First-principles data

| crystal | space group | system | theory | min. optical phonon freq. at Γ (imag. as negative) [cm-1] |
|---|---|---|---|---|
| Pt2Cu3Al3 | P-6m2 | - | SevenNet-l3i5 (machine-learned potential) | -56.90 |
| Co2GaAl | P4/mmm | (110)-plane biaxial strain: +2%, cell clamped out of plane | PET-MAD-S 1.6 (machine-learned potential) | 173.5 |
| CdHgSSe | R3m | external pressure of 2 GPa | DFT (PBE) | 24.19 |
| CoAl3 | Pm-3m | - | DFT (r2SCAN) | 161.5 |